CaCdOS (P63mc); GGA-PBEsol; hole eff. mass (directional harmonic avg.): 0.500 m0; G_VRH: 29.51 GPa; aggregate Young's modulus Y (VRH): 77.72 GPa; elastic stiffness constant C11: 113.0 GPa; elastic stiffness constant C12: 51.71 GPa
ordered Y2Se0.5S2.5 (P-1); GGA-PBEsol (remark: doubtful); hole eff. mass (directional harmonic avg.): 0.679 m0
BeCdZn2S4 (R3m); TPSS; hole eff. mass (directional harmonic avg.): 0.553 m0
Ba4PCl5 (Immm); vdW-DF-C09; hole eff. mass (directional harmonic avg.): 2.258 m0
ordered RbInSi0.5Ge1.5O6 (P1); DFT-LDA (remark: doubtful); hole eff. mass (directional harmonic avg.): 2.245 m0
NaAgCl2 (P-4m2); GGA-PBEsol (remark: doubtful); hole eff. mass (directional harmonic avg.): 1.909 m0; speed of sound (longitudinal, polycrystalline): 2.864 km/s; isotropic aggregate V_S: 0.946 km/s
KNa2SbS2Se2 (Fmm2); WC; hole eff. mass (directional harmonic avg.): 1.181 m0
LiCd2AlS4 (I-42m); GGA-PBEsol; hole eff. mass (directional harmonic avg.): 0.506 m0; G_VRH: 19.15 GPa; aggregate Young's modulus Y (VRH): 51.21 GPa; elastic stiffness constant C11: 69.52 GPa; elastic stiffness constant C12: 41.81 GPa
Cs2Au2ZrS3Se (P1); GGA-PBEsol (remark: doubtful); hole eff. mass (directional harmonic avg.): 0.729 m0
ordered Sc0.5In0.5N (C2/m); GGA-PBEsol (remark: doubtful); hole eff. mass (directional harmonic avg.): 0.597 m0
LiSb3O4F2 (Amm2); AK13; hole eff. mass (directional harmonic avg.): 2.349 m0
Hg2Mg3ZnS6 (Cm); DFT-LDA; hole eff. mass (directional harmonic avg.): 0.319 m0
GaAl2As3 (C2221); r²SCAN; hole eff. mass (directional harmonic avg.): 0.222 m0
MgTiAuLi (F-43m); r²SCAN; hole eff. mass (directional harmonic avg.): 1.476 m0
FrCs3Br4 (Cmmm); r²SCAN (remark: doubtful); hole eff. mass (directional harmonic avg.): 1.636 m0
K2PdCl4 (P4/mmm); GGA-PBEsol (remark: doubtful); hole eff. mass (directional harmonic avg.): 2.564 m0